Y5Si2B8 [P4/mbm, tetragonal] / DFT (r2SCAN) / Y 4d electron count per atom (filled states) 2.0 / occupied Y 4d band centre relative to EF -2.79 eV / Si 3p electron count per atom (filled states) 3.1 / occupied Si 3p band centre relative to EF -2.42 eV / B 2p electron count per atom (filled states) 2.4 / occupied B 2p band centre relative to EF -4.68 eV
SrCaPd [P21/c, monoclinic] / DFT (r2SCAN) / Pd 4d electron count per atom (filled states) 9.7 / occupied Pd 4d band centre relative to EF -2.83 eV
CaSc4Al5 [P4/mmm] / DFT (r2SCAN) / Sc 3d electron count per atom (filled states) 2.0 / occupied Sc 3d band centre relative to EF -1.86 eV / Al 3p electron count per atom (filled states) 2.5 / occupied Al 3p band centre relative to EF -2.48 eV
Sn3Ge2Te6 [R-3m, rhombohedral] / r2SCAN+rVV10 / Sn 5s electron count per atom (filled states) 1.7 / occupied Sn 5s band centre relative to EF -6.47 eV / Sn 5p electron count per atom (filled states) 2.1 / Ge 4s electron count per atom (filled states) 1.8 / occupied Ge 4s band centre relative to EF -7.42 eV / Ge 4p electron count per atom (filled states) 2.3
Sr2Pd4Zn5 [Fmmm, orthorhombic] / DFT (r2SCAN) / Pd 4d electron count per atom (filled states) 9.6 / occupied Pd 4d band centre relative to EF -3.07 eV / Zn 3d electron count per atom (filled states) 10 / occupied Zn 3d band centre relative to EF -7.45 eV
FeIn3Ti2O10 [P21, monoclinic] / r2SCAN+U / Ti 3d electron count per atom (filled states) 1.9 / band center ε_3d − E_VBM of occupied Ti states -3.38 eV / O 2p electron count per atom (filled states) 5.0 / band center ε_2p − E_VBM of occupied O states -2.52 eV
Hf2PdPtSn2 [Pm, monoclinic] / DFT (r2SCAN) / Hf 5d electron count per atom (filled states) 2.9 / band center ε_5d − E_VBM of occupied Hf states -2.44 eV / Pd 4d electron count per atom (filled states) 9.1 / band center ε_4d − E_VBM of occupied Pd states -4.10 eV / Pt 5d electron count per atom (filled states) 8.8 / band center ε_5d − E_VBM of occupied Pt states -4.21 eV
Ti2RhPtCu2Al2 [P-4m2, tetragonal] / DFT (r2SCAN) / Cu 3d electron count per atom (filled states) 9.7 / occupied Cu 3d band centre relative to EF -3.43 eV / Al 3p electron count per atom (filled states) 2.7 / occupied Al 3p band centre relative to EF -3.56 eV
Zr2RhAl3 [R-3m] / DFT (r2SCAN) / Zr 4d electron count per atom (filled states) 3.0 / occupied Zr 4d band centre relative to EF -1.70 eV / Rh 4d electron count per atom (filled states) 8.4 / occupied Rh 4d band centre relative to EF -2.86 eV / Al 3p electron count per atom (filled states) 2.3 / occupied Al 3p band centre relative to EF -3.22 eV
BaIr2GaAs [I4mm, tetragonal] / DFT (r2SCAN) / Ga 4p electron count per atom (filled states) 2.4 / occupied Ga 4p band centre relative to EF -3.17 eV / As 4s electron count per atom (filled states) 1.7 / occupied As 4s band centre relative to EF -12.09 eV / As 4p electron count per atom (filled states) 3.7 / occupied As 4p band centre relative to EF -4.63 eV
CaSbTe2 [P4/mmm, tetragonal] / r2SCAN+rVV10 / Sb 5s electron count per atom (filled states) 1.9 / occupied Sb 5s band centre relative to EF -9.19 eV / Sb 5p electron count per atom (filled states) 3.0 / occupied Sb 5p band centre relative to EF -3.27 eV / Te 5s electron count per atom (filled states) 1.9 / occupied Te 5s band centre relative to EF -11.75 eV
La2Cu2O2TeS [P4mm, tetragonal] / DFT (r2SCAN) / S 3p electron count per atom (filled states) 4.9 / band center ε_3p − E_VBM of occupied S states -4.18 eV